r2SCAN+rVV10 predicts that a shorted capacitor of polar (Pca21) Hf0.5Zr0.5O2 (111) between Ru(0001) electrodes (6 cation planes thick, ordered alloy, hcp Ru strained to fit the film, abrupt single-domain model, polarization counted from cubic fluorite, with 1/2 H added for each outermost cation at its top interface, polarized away from the top interface, at the interface that the polarization points away from) (remark: not checked against measurements) has a d(outermost film cations–first electrode plane) of 3.03 Å, a vertical buckling in the electrode's terminating layer at the interface of 0.15 Å, a Bader charge per unit area of the electrode half nearer the interface of 2.35 e/nm², an average net Bader charge of the outermost H in the film of -0.30 e, an average net Bader charge of the outermost O in the film of -1.24 e and a maximum vertical offset Δz of the film's H from its outermost cations (positive toward the electrode) of 1.62 Å.

r2SCAN+rVV10 gives a shorted metal-ferroelectric-metal structure of Pca2_1 HfO2(001) with Ag(111) as top and bottom electrodes (8 cation planes thick, fcc Ag strained to fit the film, abrupt single-domain model, polarization counted from cubic fluorite, at the interface that the polarization points toward) (remark: not checked against measurements) a d(outermost film cations–first electrode plane) of 2.71 Å, a vertical buckling in the electrode's terminating layer at the interface of 0.20 Å, a Bader charge per unit area of the electrode half nearer the interface of -1.55 e/nm², an average net Bader charge of the outermost O in the film of -1.27 e and a maximum vertical offset Δz of the film's O from its outermost cations (positive toward the electrode) of 0.37 Å.